First-principles data

Calculations on a surface Ir atom (bonded to 9 Ir, and to C and Co of the adsorbate; 0.2 Å above the adsorbate-free surface's top heavy atom; one of 2 alike) beside the adsorbed product of the step CoCp(CO)2 → Co(C5H5)(CO)* + CO* on clean Ir(111) surface (coverage 0.98 per nm²) with PBEsol ΔSCF on r²SCAN+rVV10 geometries (remark: its lab check passed, but had no case like this; the product may have lower forms) yield a core-level Ir 4f7/2 binding energy (from the Fermi level, calibrated to one measured line) of 60.44 eV and a core-level Ir 4f7/2 binding-energy shift (relative to the substrate's own line) of -0.37 eV.